With r²SCAN on HSE06 geometries, we obtain for Os_Zr in monoclinic zirconium dioxide in P2_1/c (charge +2, spin 1, about C1 symmetry, nucleus: O with 1 Os at 1.88 Å and 2 Zr at 2.24 to 2.29 Å, 1.88 Å from the atom with the most spin) (remark: in a test radical the isotropic part was over 25% off the all-electron value) a ¹⁷O isotropic hyperfine coupling constant of -11.5 MHz and a ¹⁷O anisotropic HFCC A_aniso (A∥ = A_iso + 2A_aniso) of -8.18 MHz.
Calculations on a Ba_Hf-W_Hf pair in monoclinic hafnia (charge -2, spin 1, about C1 symmetry, nucleus: Hf with 7 O at 2.04 to 2.24 Å, 3.35 Å from the atom with the most spin) with DD-PBE0 on HSE06 geometries yield a N↑ − N↓ in the atom's Voronoi cell of 0.006 electrons.